compound  space group  theory  bulk modulus [GPa]
Ni3Li3Ga2  #47  PBEsol  96